At the HSE06 on r²SCAN geometries level, a Zn atom (bonded to 4 O; 3.45 Å from the defect) at an O vacancy holding one H (charge -1; as H on metal; the missing O was bonded to 2 In and 1 Zn; nearest metals Zn at 1.8 Å, In at 2.1 Å, In at 2.3 Å, In at 3.3 Å and In at 3.4 Å) in amorphous In-Ga-Zn-O (In:Ga:Zn = 2:1:3) (remark: such values missed their lab check; a learned potential made the glass; metals trap two of the electrons, and in HSE06 such forms are almost never as stable as charge +1; includes a lasting rearrangement of the glass) shows a ⁶⁷Zn quadrupole coupling constant (C_Q) of -14.0 MHz.

According to detailed balance with unit sticking on optB88-vdW//rev-vdW-DF2, CH₃NHCH₂CH₂N(CH₃)CH₃ adsorbed on NiSi(111) exposing both Ni and Si atoms (remark: the same calculation in rev-vdW-DF2 missed its lab check on binding energies) has a log10(k_d/s⁻¹) for desorption at 200 °C of 1.0, a log10(k_d/s⁻¹) for desorption at 300 °C of 4.3 and a log10(k_d/s⁻¹) for desorption at 400 °C of 6.6.

According to LAK with a full core hole on r²SCAN geometries, an O atom (neighbours Zn at 1.96 Å (which has 4 O), In at 2.10 Å (6 O), In at 2.11 Å (6 O), Zn at 2.25 Å (5 O)) in amorphous InGaZnO₄ (a-InGaZnO₄) (defect-free, quenched sample 8, 1 eV broadening, energy scale calibrated to ZnO's measured peak) (remark: such values missed their lab check; a learned potential made the glass) has an O K-edge XANES onset energy at σ = 0.25 Mb of 531.47 eV, an O K-edge XAS intensity-weighted average energy (IWAE, 528–548 eV) of 538.76 eV, an E_peak (O K-edge XAS, peak 1 of 4) of 533.4 eV, an energy position of oxygen K-edge XANES peak 2 of 4 of 538.5 eV, a position of the 3rd of 4 oxygen K-edge X-ray absorption peaks of 541.7 eV and an O K-edge NEXAFS peak position (4th of 4) of 546.3 eV.

At the r2SCAN level, Sc on C's site in C (space group Fd-3m) (charge +1) (remark: rough, as its electronic state depends on the k-points) shows a Sc self-force constant along the softest principal axis of 15.9 eV/Å², a middle eigenvalue of the on-site force-constant matrix of Sc of 30.8 eV/Å² and an on-site force constant of Sc along the stiffest direction of 59.6 eV/Å².

At the r2SCAN level, the 14 Zn atoms in amorphous In-Ga-Zn-O (In:Ga:Zn = 2:2:1) (defect-free, quenched sample 5) (remark: not checked against measurements; a learned potential made the glass) shows a one-sigma scatter of initial-state 1s BE shifts among Zn atoms of 0.39 eV, a minimum initial-state ΔBE(Zn 1s) referenced to the average BE of -0.81 eV and an initial-state E_B,max − ⟨E_B⟩ for the Zn 1s level of these atoms of 0.72 eV.

According to scalar-relativistic r²SCAN, an isolated neutral B–O atom pair (lowest electronic state found, spin-unrestricted) has a number of unpaired electrons (n_α − n_β) at r = 0.6 Å of 1, a number of unpaired electrons (n_α − n_β) at r = 0.7 Å of 1, a number of unpaired electrons (n_α − n_β) at r = 0.8 Å of 1, a number of unpaired electrons (n_α − n_β) at r = 0.9 Å of 1 and a number of unpaired electrons (n_α − n_β) at r = 1 Å of 1.

According to r2SCAN, ZrO₂:Si (6.25 cat%) in the monoclinic P21/c phase (clamped to the polar phase's (111) plane at +2% biaxial strain, in its own lowest orientation, one quasi-random Zr30Si2O64 cell) (remark: not checked against measurements) has an orientationally averaged static dielectric constant, clamped cell of 21.0, a static relative permittivity perpendicular to the film plane, strain held fixed, long axis inclined about 55° and twofold axis about 55° to the normal, the normal within the obtuse monoclinic angle of 21.5, an average ion-clamped dielectric constant ε_∞ of 4.88, a lowest eigenvalue of the clamped static dielectric tensor of 17.3, an ε_2^S (static, ε_1^S ≤ ε_2^S ≤ ε_3^S, principal values) of 22.4 and a maximum principal value of the clamped static dielectric tensor (constant strain) of 23.4.

At the binary-encounter-Bethe (BEB) theory on Hartree-Fock orbitals with an ωB97M-V threshold level, gaseous SnMeCl2 (name: dichloro(methyl)tin) (remark: not checked against measurements) shows an ionization rate constant K_iz for Maxwellian electrons at T_e = 2 eV of 3.4e-16 m³/s, an ionization rate constant K_iz for Maxwellian electrons at T_e = 3 eV of 2.8e-15 m³/s, an ionization rate constant K_iz for Maxwellian electrons at T_e = 5 eV of 1.8e-14 m³/s and an ionization rate constant K_iz for Maxwellian electrons at T_e = 10 eV of 9.4e-14 m³/s.